- TaMo2B2 (P4/mbm, no. 127), Al at the B position, substituted fraction x = 1/12: PBEsol substitution energy 1.98 eV
- WPt6Cu (P4/mmm, no. 123), Au at the Cu position, substituted fraction x = 1/4: PET-OMat-S (machine-learned potential) substitution energy 0.49 eV
- Fe3Ge (Pm-3m), Cu substituting for Ge, 1 in 8: PBEsol substitution energy 0.63 eV
- cotunnite hafnium(IV) oxide (Pnma, no. 62), Ti at the Hf position, substituted fraction x = 1/16: PBEsol substitution energy 1.84 eV
- magnesium metasilicate perovskite, C at the O position (4-fold site), substituted fraction x = 1/24: SevenNet-0+D3(BJ) (machine-learned potential) substitution energy 7.96 eV
- K5CoSeO2 (P4/mmm, no. 123), Sb at the Se position, substituted fraction x = 1/4: r²SCAN substitution energy 2.23 eV
- LaAuO (P4/nmm, no. 129), Ni at the Au position, substituted fraction x = 1/16: PBEsol substitution energy 1.70 eV
- SrAl3Si (I4mm, no. 107), Sb at the Si position, substituted fraction x = 1/5: PET-MAD-S 1.6 (machine-learned potential) substitution energy 0.17 eV
- Ni3N (trinickel nitride) (P6322, no. 182), Mg at the Ni position, substituted fraction x = 1/18: HSE06 (remark: doubtful: it includes the strain energy of another functional's geometry) substitution energy -0.94 eV
- Ga4P2AsSb (Pm), Sn substituting for As, 1 in 4: PET-OMAD-S (machine-learned potential) substitution energy 1.34 eV
- L12 TiAl3 (Pm-3m), Zn substituting for Al, 1 in 24: HSE06 substitution energy -0.14 eV
- Zr3AlC2 MAX phase, N at the C position, substituted fraction x = 1/16: r²SCAN substitution energy -1.95 eV
- Ga6Al2P7Sb (P1, no. 1), Mg at the Al position (next to 2 P and 2 Sb), substituted fraction x = 1/4: PBEsol substitution energy 0.37 eV
- PbAt2 (C2/m), I substituting for At, 1 in 24: optB88-vdW (remark: doubtful: it includes the strain energy of another functional's geometry) substitution energy -0.40 eV
- Si8C7Ge (F-43m, no. 216), P at the C position (site 2 of 2), substituted fraction x = 1/28: r²SCAN (remark: doubtful) substitution energy 0.83 eV
- Zr2N2Te (P-3m1, no. 164), Nb at the Zr position, substituted fraction x = 1/12: BEEF-vdW (remark: doubtful: it includes the strain energy of another functional's geometry) substitution energy 1.96 eV
- Mg4IrZn (I4/m, no. 87), Rh at the Ir position, substituted fraction x = 1/10: r²SCAN substitution energy -0.04 eV
- Ca3Cu2Zn2P4 (P-3m1, no. 164), Sb at the P position (3-fold site), substituted fraction x = 1/12: r²SCAN substitution energy 1.03 eV
- Ti5Mo3N4 (Pmm2, no. 25), Bi at the Mo position (site 1 of 3), substituted fraction x = 1/6: TM (remark: doubtful: it includes the strain energy of another functional's geometry) substitution energy 3.48 eV
- Ga7N2P3As2 (P1, no. 1), S at the N position (site 2 of 2), substituted fraction x = 1/4: r2SCAN+D3(BJ)-ATM (remark: doubtful) substitution energy -0.63 eV
- Ti2Ag (I4/mmm, no. 139), Re at the Ti position, substituted fraction x = 1/18: HSE06 substitution energy 1.11 eV
- Nb3B4 (C2/m, no. 12), In at the Nb position (7-fold site), substituted fraction x = 1/15: HSE06 substitution energy 4.27 eV
- LiCd2GaSe4 (I-4), Pb substituting for Li, 1 in 4: MACE-MPA-0 (machine-learned potential) substitution energy 2.36 eV
- IrRhZnAl (F-43m, no. 216), Ag at the Rh position, substituted fraction x = 1/8: LDA (remark: doubtful: it includes the strain energy of another functional's geometry) substitution energy 1.16 eV